First-principles data

LDA predicts that ordered YMo0.5W0.5O4 in No. 5 (remark: doubtful: it includes the strain energy of another functional's geometry) has an enthalpy of mixing ΔH_mix from the C2/c end members YWO4 and YMoO4 of 0.381 meV atom⁻¹.